Computed values

## RhWO2S2 (space group No. 65), (010) face, slab thickness = 4.0 Å
PBEsol results
work function Φ: 5.98 eV

## Sn3GeO4 (space group I4mm), sheet, 1 layer
rev-vdW-DF2 results
electron affinity: 2.88 eV

## scheelite-type NaO4I, (001) face, slab thickness = 5.9 Å
SCAN results
ionization energy: 8.66 eV

## GeSb2Se2Te2, neutral missing selenium atom (6-fold site) in a sheet, periodic cell with 28 atoms
PBE results
geometric thickness (center to center of the outermost atoms): 10.91 Å
mean outward NN displacement Δr around the defect: -0.014 Å
max. displacement of host atoms: 0.162 Å

## CoAu (space group No. 123)
TPSS results
magnetization M: 0.93 μB/atom

## MgCu2ZnO4 (space group No. 47)
PBEsol results
remark: doubtful: the cell and its end members may not have kept one structure
mixing enthalpy with respect to Pmmm Mg3ZnO4 and Pmmm Cu3ZnO4: -32.15 meV/atom

## NiCu2Al3 (space group No. 164)
PBE results
DOS near EF (about ±0.2 eV): 0.205 states/eV per atom

## SnSe2 (space group Fd-3m)
HSE06@PBE results
calculated band gap: 0.94 eV
lab value: SnSe2 (phase not stated): band gap = 1.0 eV (indirect, bulk)

## Y2ScInN4 (space group I-4m2), (100) surface, 7.2 Å film
PBE results
surface formation energy: 0.92 J m⁻²

## KYS2 (space group No. 166), (11-20) face, slab thickness = 10.1 Å
HSE06@PBE results
calculated smallest valence-to-conduction band gap at the same k-point: 3.218 eV

## bismuth disulfide (BiS2) (space group No. 12), (001) face, slab thickness = 22.0 Å
r2SCAN results
remark: doubtful: it includes the strain energy of another functional's geometry
surface formation energy: 0.16 J m⁻²

## wurtzite CdTe (space group P63mc), (10-10) surface, 12.1 Å film
PW91 results
remark: doubtful: it includes the strain energy of another functional's geometry
surface formation energy: 0.26 J m⁻²